| Formula | Space group | System | Method | Remark | Result | expt. |
|---|---|---|---|---|---|---|
| W(NtBu)2(NMe2)2 adsorbed on α-quartz SiO2(0001) with 9.7 geminal silanols per nm² | - | coverage 0.70 per nm², intact | r2SCAN+rVV10 | at best metastable, as a reacted form is lower in r2SCAN+rVV10 | total Bader charge summed over the adsorbate atoms, net of nuclear charge 0.09 e; E$_{vac}$(after adsorption) − E$_{vac}$(before adsorption) -0.59 eV | - |
| amorphous InGaZnO$_4$ generated with a cooling rate of 270 K/ps | - | Ga atom (bonded to 4 O; 3.95 Å from the defect) at interstitial H (charge -1; as a hydroxyl; nearest metals Zn at 2.5 Å, In at 2.7 Å, Ga at 2.9 Å, In at 3.0 Å and In at 3.0 Å) | r²SCAN | such values missed their lab check; a learned potential made the glass; it may ionize in a larger cell; metals trap two of the electrons, and in HSE06 such forms are almost never as stable as charge +1 | ⁷¹Ga QCC (C_Q) 16.5 MHz; asymmetry parameter of the nuclear quadrupole interaction 0.36 | - |
| dicobalt hexacarbonyl tert-butylacetylene adsorbed on Si(100)-(2×1), with one Cl on each dimer atom | - | undissociated, 0.42 molecules/nm² | ωB97M-V//r2SCAN+rVV10 | not checked against measurements | binding energy to the surface (negative if bound) -0.72 eV | - |
| aqueous Y-O scission with HF as the etching species (Y(OH)$_2$(H$_2$O)-OY(OH)$_2$(H$_2$O) cluster for Y$_2$O$_3$) | - | explicit solvation by 3 further H2O, 1 mol dm⁻³ etchant, mechanism in which the metal first coordinates the new ligand | LC-ωPBE-D3(BJ)/SMD//B3LYP-D4 | this method missed its lab check; the change with temperature is unreliable; the metal has fewer neighbors than in many solids, so may react far more easily than its film; the metal may hold too few waters; ωB97M-V's barriers on metals are below measured ones; forms with a further bridge, which can be much lower, were left out | log₁₀(k$_{TST}$/s⁻¹) per bond (80 °C, [etchant] = 1 M) 7.8 | - |
| clean (100)-oriented TiN surface | - | RuO4 adsorbed on a full inhibitor layer of butylamine (bound by BuNH2 → C4H10N* + ½ H2; 5.6 per nm²), A = 1.78 nm², P = 10 Pa | transition-state theory on optB88-vdW//r2SCAN+rVV10 | not checked against measurements; with estimated vibrations | log₁₀ of the equilibrium fractional surface coverage of the undissociated molecule at 250 °C, reactions excluded 0.0 | - |
| fluorinated bixbyite In2O3(111), with 3.4 F per nm² | - | ligand transfer F* + SiHCl(CH3)2 → Cl* + SiHF(CH3)2, which hands Cl to a top In atom (originally bonded to 3 O and 3 F), 1.78 nm² cell | transition-state theory on RPBE//r2SCAN+rVV10 | r2SCAN+rVV10 missed its lab check on barriers | common logarithm of the reaction frequency per free site in s⁻¹ at 150 °C, gas supplied at 1 Torr -17.2; common logarithm of the reaction frequency per free site in s⁻¹ at 250 °C, gas supplied at 1 Torr -13.8; common logarithm of the reaction frequency per free site in s⁻¹ at 350 °C, gas supplied at 1 Torr -11.4 | - |
| amorphous Si$_3$N$_4$ with 4.3×10¹⁴ cm⁻² NH$_2$ and 4.3×10¹⁴ cm⁻² NH | - | reaction Mo(CO)6 → MoC6O6(NH2)* (in which the surface's Si-N bond parts, with what it took from the surface in brackets) at a full inhibitor layer of butyltrihydroxysilane (bound by Si(nBu)(OH)3 + NH2* → SiC4H11O3* + NH3; 3.4 per nm²), A = 1.16 nm², P = 10 Pa | transition-state theory on ωB97M-V//r2SCAN+rVV10 | not checked against measurements; from a constrained structure, not a true saddle; its edge-sharing tetrahedra may be unusually reactive; one patch of a glass that a learned potential made; the slab has a lower form; with estimated vibrations | decadic logarithm of the rate coefficient in s⁻¹ for reaction out of the adsorbed state at 250 °C -30.1 | - |
| corundum (Al$_2$O$_3$) | - | O-site H (HO), charge state +1, free-carrier scattering neglected, defect concentration 1 × 10²⁰ cm⁻³, T = 300 K, RTA | PBEsol (partly with r2SCAN force constants) + T-matrix and Boltzmann transport | the same calculation in r2SCAN missed its lab check on dopants that give free carriers; the defect's scattering is probably a little low | frequency at which the cumulative κ$_L$ reaches 50% of its total 4.6 THz; cutoff phonon mean free path for 50% accumulation of κ$_{lat}$ 50 nm | - |
| near-interfacial H_i defect in an a-Al$_2$O$_3$/a-In$_3$GaZn$_2$O$_8$ stack | - | 0.5 Å from interface 1 in a-In$_3$GaZn$_2$O$_8$, bonded to 1 O for q = +1 and to 1 Ga + 1 Zn for q = -1 | HSE06 | one site in one model; a metastable level; this method missed its lab check | 0/-1 CTL referenced to the VBM of amorphous In$_3$GaZn$_2$O$_8$ 1.99 eV; trap level (0/-1) below E$_C$ of a-In$_3$GaZn$_2$O$_8$ 0.28 eV; 0/-1 CTL referenced to the VBM of amorphous Al$_2$O$_3$ 1.81 eV; trap level (0/-1) below E$_C$ of a-Al$_2$O$_3$ 3.62 eV | - |
| surface reaction CHCCCH$_2$CHC* + O* ⟶ CHCCCHCHC* + OH* on the Rh(211) slab | - | - | RPBE//rev-vdW-DF2 | not checked against measurements | energy of reaction with all species adsorbed separately -0.12 eV | - |
| substrate-free (010) film of beta-Ga$_2$O$_3$ (C2/m) made up of 10 cationic layers | - | indices for (a, b, c) = (12.2, 3.0, 5.8) Å, 3 HCl(ads) per 69 Å² on each side | r2SCAN+rVV10 | not checked against measurements; sensitive to the arrangement of H | relative change in interlayer spacing from the bulk value for cation layers 7 and 8 (layer 1 at the face with the higher vacuum level) 0.1 %; relative change in interlayer spacing from the bulk value for cation layers 8 and 9 (layer 1 at the face with the higher vacuum level) 1.0 %; relative change in interlayer spacing from the bulk value for cation layers 9 and 10 (layer 1 at the face with the higher vacuum level) -2.4 % | - |
| monoclinic (P21/c) HfO2 with Ti on 37.5% of the cation sites | - | stress-free, one quasi-random Hf20Ti12O64 cell | LDA | not checked against measurements | direction-averaged optical permittivity 5.89 | - |
| YCuPb | P6$_3$mc | r2SCAN-optimized geometry | r2SCAN + SOC + Boltzmann transport with a constant mean free path | not checked against measurements | three-axis average of the transverse orbital MR at a field-mean free path product of 100 T nm 1.6 %; three-axis average of the transverse orbital MR at a field-mean free path product of 1000 T nm 80 %; ordinary (orbital) longitudinal magnetoresistance averaged over three axes at a field–mean-free-path product of 100 T nm 0.39 %; ordinary (orbital) longitudinal magnetoresistance averaged over three axes at a field–mean-free-path product of 1000 T nm 7.3 % | - |
| Pt$_2$Si (103) | I4/mmm | outer planes as cut: Pt/Si/Pt/Pt at depths of 0.0/0.4/0.9/1.8 Å, axes: 4.0 × 4.0 × 6.0 Å | rev-vdW-DF2 | not checked against measurements | work function Φ 5.26 eV | Pt2Si (I4/mmm): work function = 5.6 eV |
| SiC | P63mc | triple Shockley stacking fault (5,3) on (0001), 4H polytype, Zhdanov numbers counted towards the Si face | LDA on r2SCAN geometries | not checked against measurements | fault energy per unit area 15.1 mJ/m² | - |
| free-standing (110) slab of monoclinic (P21/c) HfO$_2$ with 8 cation layers | - | F substituted for O at 2 F per O, 3 O replaced per 38 Å² on each face | r2SCAN+rVV10 | not checked against measurements | effective coordination number (ECN) in cation layer 1 from the surface, top and bottom averaged 5.6; effective coordination number (ECN) in cation layer 2 from the surface, top and bottom averaged 7.4; effective coordination number (ECN) in cation layer 3 from the surface, top and bottom averaged 6.7; effective coordination number (ECN) in cation layer 4 from the surface, top and bottom averaged 6.7 | - |